First-principles data

Within r2SCAN+rVV10, Ru(0001) in contact with BaO-ended BaZrO3(001) (remark: this method failed a lab check: a work of adhesion's change between two substrates) is found to have an interfacial work of separation of 0.82 J/m², a work of adhesion (capped at twice the metal surface energy) of 0.82 J/m² and a contact angle θ of 138 deg. Within r2SCAN+rVV10, I-42d AgGaSe2(101) on P42/mnm GeO2(110) is found to have an interfacial work of separation of 0.81 J/m², a shortest distance across the interface of 1.95 Å and a dipole potential step across the interface of -0.47 eV. the CuGaSe2(110) (I-42d)/Si(110) (Fd-3m) interface was studied in r2SCAN+rVV10 with HSE06 band edges, where its valence-band edge of CuGaSe2 above that of Si equals -0.34 eV. GaP(110) (F-43m) on CuInS2(110) (I-42d) was studied in r2SCAN+rVV10, where its interfacial work of separation equals 1.64 J/m², its minimum film–substrate interatomic distance equals 2.24 Å and its potential energy step across the interfacial dipole layer equals 0.01 eV.